Calculated properties

LAK on r2SCAN geometries gives an O atom (neighbours Ga at 1.90 Å (which has 5 O), Zn at 1.98 Å (5 O), In at 2.10 Å (4 O); H at 2.25 Å; 2.25 Å from the defect) at an O vacancy holding two H (charge +1; as two H on metals; the missing O was bonded to 2 In, 1 Ga and 1 Zn; nearest metals In at 2.1 Å, Zn at 2.2 Å, Ga at 2.3 Å, In at 2.7 Å and Zn at 3.1 Å) in amorphous InGaZnO4 (remark: a learned potential made the glass; the structure isn't a minimum in HSE06; this form is never the stable one in HSE06) a net s spin on the atom (in its PAW sphere) of 0.005 electrons and a net p spin on the atom (in its PAW sphere) of 0.100 electrons.

LAK on r2SCAN geometries predicts that an O atom (neighbours Ga at 1.86 Å (which has 3 O), Ga at 1.90 Å (4 O), Zn at 2.15 Å (5 O), Zn at 2.22 Å (4 O); 2.67 Å from the defect) at an O vacancy (charge +1; the missing O was bonded to 1 In, 1 Ga and 2 Zn; nearest metals Ga at 1.9 Å, Zn at 2.0 Å, Zn at 2.3 Å, In at 2.8 Å and Ga at 3.5 Å) in amorphous In-Ga-Zn oxide (In:Ga:Zn = 1:3:6) (remark: a learned potential made the glass; this form is never the stable one in HSE06) has a net s spin on the atom (in its PAW sphere) of 0.008 electrons and a net p spin on the atom (in its PAW sphere) of 0.076 electrons.

LAK on r2SCAN geometries predicts that a Zn atom (neighbours O at 1.94, 1.98, 2.02 and 2.06 Å; nearest metal Zn at 2.64 Å; 3.96 Å from the defect) at an O vacancy holding two H (charge +1; as two H on metals; the missing O was bonded to 1 In and 3 Zn; nearest metals In at 1.9 Å, Zn at 2.1 Å, Zn at 2.2 Å, Zn at 2.4 Å and In at 3.3 Å) in amorphous ternary oxide containing indium and zinc in a mole ratio of 1 to 3 (remark: a learned potential made the glass; the structure isn't a minimum in HSE06; this form is never the stable one in HSE06) has a net s spin on the atom (in its PAW sphere) of -0.003 electrons, a net p spin on the atom (in its PAW sphere) of -0.001 electrons and a net d spin on the atom (in its PAW sphere) of 0.012 electrons.

r2SCAN predicts that a Ga atom (neighbours O at 1.85, 1.85, 1.88 and 1.89 Å; nearest metal Ga at 2.97 Å; 5.01 Å from the defect) at an O vacancy holding one H (charge 0; as H on metal; the missing O was bonded to 3 Ga; nearest metals Ga at 1.7 Å, Ga at 1.9 Å, Ga at 2.5 Å, Ga at 3.3 Å and Ga at 3.3 Å) in amorphous Ga2O3 (remark: a learned potential made the glass; this form is never the stable one in HSE06) has a net s spin on the atom (in its PAW sphere) of 0.006 electrons, a net p spin on the atom (in its PAW sphere) of 0.004 electrons and a net d spin on the atom (in its PAW sphere) of 0.002 electrons.